C9H10BrIO (P-1) was studied in r2SCAN+rVV10, where its DOS effective mass m_d* of the conduction band equals 9.9 m_0, its N_C (300 K) equals 7.8e+20 cm⁻³, its ΔE to next CB equals 0.24 eV, its hole eff. mass equals 5.3 m_0, its m*_DOS,h equals 6.0 m_0 and its N_v at 300 K equals 3.7e+20 cm⁻³.
Within r2SCAN+rVV10, CsTe4 (P21/c) is found to have a DOS effective mass m_d* of the conduction band of 1.3 m_0, a N_C (300 K) of 3.7e+19 cm⁻³, a ΔE to next CB of 0.01 eV, a hole eff. mass of 0.31 m_0, a m*_DOS,h of 0.51 m_0 and a N_v at 300 K of 9.2e+18 cm⁻³.